DFT results

According to SevenNet-l3i5 (machine-learned potential), Pb2SbTaO6 (Fm-3m) (remark: without LO-TO splitting) has a highest zone-center phonon of 716 cm-1. According to SevenNet-l3i5 (machine-learned potential), TiMoN2 (P3m1) has a lowest optical phonon at the zone centre (negative if imaginary) of 82.02 cm⁻¹. According to HSE, a 2D slab of SnSiSSe3 (biaxially strained in plane by +1.2%) has a calculated smallest direct gap of 1.374 eV. At the GGA-PBEsol level, Zn2Sn2C3 (R3m) shows a volume of 14.3 Å³/atom. At the GGA-PBEsol level, PtCu (C2) shows a volume of 13.4 Å³/atom. According to GGA-PBEsol, InGaAlSb3 (P3m1) (remark: doubtful) has an elastic constant C44 of 22.58 GPa, a Poisson's ratio (Hill average) of 0.295, a Vickers hardness (empirical estimate) of 3.476 GPa, a longitudinal speed of sound in a polycrystal of 3.913 km/s, a transverse speed of sound in a polycrystal of 2.108 km/s and an elastic Debye temperature of 223.5 K. At the GGA-PBEsol level, Nb5C2N3 (R-3m) (+1.2% biaxial strain in the (0001) plane) shows a strain normal to the (0001) plane of -1.215 %. At the r²SCAN level, Sc2InHf2N5 (R-3m) shows a volume of 13.0 Å³/atom.